1. zircon-type ZrSiO4, nitrogen substituting for oxygen (N(O)), charge +2, spin 1/2, about C1 symmetry, nucleus: O with 1 N at 1.40 Å, 1 Si at 1.78 Å and 2 Zr at 2.45 to 2.53 Å, 1.4 Å from the atom with the most spin: PBEsol on HSE06 geometries (remark: a lower, rearranged state exists) ¹⁷O isotropic hyperfine coupling constant -13.6 MHz, ¹⁷O dipolar hyperfine coupling T (A∥ = a_iso + 2T) -15.3 MHz, ¹⁷O quadrupole coupling constant -11.8 MHz, net unpaired spin inside the atomic Voronoi polyhedron 0.083 electrons
2. Rh(CH3C(O)CHC(CH2)O)(acac)2 adsorbed on Rh(100), acac: acetylacetonate: r2SCAN+rVV10//rev-vdW-DF2 (remark: the same calculation in rev-vdW-DF2 missed its lab check) formation energy relative to Rh(s), CH4(g), H2O(g) and H2(g) 13.25 eV
3. amorphous In-Ga-Zn oxide (In:Ga:Zn = 1:3:6), Zn atom (bonded to 3 O and 1 H; to 5 O without the defect; 1.67 Å from the defect) at an O vacancy holding one H (charge -1; as H on metal; the missing O was bonded to 1 Ga and 3 Zn; nearest metals Zn at 1.7 Å, Ga at 1.8 Å, Zn at 2.1 Å, Zn at 2.1 Å and Ga at 3.4 Å): LAK on r2SCAN geometries (remark: such values missed their lab check; a learned potential made the glass; it may ionize in a larger cell; metals trap two of the electrons, and in HSE06 such forms are almost never as stable as charge +1) zinc-67 quadrupolar coupling C_Q 17.1 MHz
4. GaN:Zn,Zr (16.7 and 16.7 cat%, respectively), layered hexagonal structure with the layers fixed flat, εxx = εyy = 0% referred to the wurtzite phase's (0001) plane, one SQS realization, Ga32Zn8Zr8N48: HSE06 on r2SCAN+rVV10 geometries (remark: this method missed its lab check) computed electronic band gap (counting any defect levels) 2.62 eV
5. gaseous SnCl2(NH2), name: amidodichlorotin: binary-encounter-Bethe (BEB) theory on G0W0 levels//ωB97X-D3(BJ) (remark: not checked against measurements) total electron-impact ionization cross section at 10 eV 0.0895 Å², total electron-impact ionization cross section at 12 eV 0.485 Å², total electron-impact ionization cross section at 15 eV 2.52 Å², total electron-impact ionization cross section at 20 eV 5.89 Å², total electron-impact ionization cross section at 30 eV 10.2 Å², total electron-impact ionization cross section at 50 eV 13.3 Å²
6. borophosphosilicate glass with three B and two P to 14 Si (modelled as Si28B6P4O75), reaction B-O + HBr → B-Br + H-O of one molecule with one B-O bond, at one 1.38 Å bond picked for a low transition state, with the attacked B bonded to 3 O, and the leaving O to 1 B and 1 Si at an angle of 127° to the bond: r2SCAN+rVV10 (remark: not checked against measurements; the glass is a bond-switching model) relative energy ΔE of the reactant complex (free gas + empty glass = 0) -0.54 eV
7. Al3Sc (scandium trialuminide) (space group Pm-3m, cubic), randomly placed Cu atoms on Al sites, Al-site fraction 4%, overall site fraction 2.9/100: DFT-PBEsol atomic RMSD from ideal lattice sites 0.04 angstrom, maximum principal strain relative to the perfect crystal at equal volume, in any cell, ±2 percentage points 0.2 %
8. Si0.5Ge0.5(100), dimers OH-terminated on Si and H-terminated on Ge, alternating sides along the row, band of the Si-O stretch of OH bonded to Si (mixed with the bend of OH bonded to Si; motion of the slab's own bonds; the lower in wavenumber of 2 such; 3 modes per cell) at the reacting site before the step O-H* + SiMe3(NMe2) → O-SiMe3* + HNMe2, in-plane cell area of 1.2 nm²: DFT-PBEsol (remark: one random arrangement of the alloy) mean bond distance of the stretching bonds 1.670 angstrom